Computed values

Fe2PtNi2 (R-3m) by MACE-MPA-0 (machine-learned potential) => shear modulus (VRH average) 67.10 GPa, polycrystalline Young's modulus (Hill) 179.4 GPa, stiffness matrix element C11 301.4 GPa, stiffness matrix element C12 131.9 GPa, stiffness matrix element C13 121.1 GPa, stiffness matrix element C33 296.1 GPa
bcc iron, b.c.c. input cell by PET-OMat-S (machine-learned potential) => shear modulus (VRH average) 81.40 GPa, polycrystalline Young's modulus (Hill) 199.9 GPa, stiffness matrix element C11 203.6 GPa, stiffness matrix element C12 81.94 GPa, stiffness matrix element C44 98.91 GPa [experimental value: shear modulus 82 GPa (α bcc), Young's modulus 206 GPa (commercially pure), C11 233.1 GPa (α, single crystal, 300 K, adiabatic), C12 141 GPa (α, single crystal), C44 117 GPa (single crystal, 298 K)]
Hg4TeSe3 (P-43m, cubic) by DFT (r2SCAN) => shear modulus (VRH average) 13.11 GPa, polycrystalline Young's modulus (Hill) 35.97 GPa, stiffness matrix element C11 56.42 GPa, stiffness matrix element C12 42.18 GPa, stiffness matrix element C44 19.69 GPa, isotropic Poisson ratio (VRH) 0.372
diamond-cubic Ge (Fd-3m) by CHGNet 0.3.0 (machine-learned potential) => shear modulus (VRH average) 4.32 GPa, polycrystalline Young's modulus (Hill) 12.61 GPa, total-energy difference E − E_P63/mmc 0.39 meV/atom, isotropic Poisson ratio (VRH) 0.461, Vickers hardness (empirical model) 0.652 GPa, v_L (polycrystal) 3.429 km s⁻¹ [experimental value: shear modulus 54.5 GPa (isotropic aggregate from single-crystal elastic constants), Young's modulus 138 GPa, Poisson's ratio 0.278 (cubic), microindentation hardness 7.644 GPa, longitudinal speed of sound 5.41 km/s]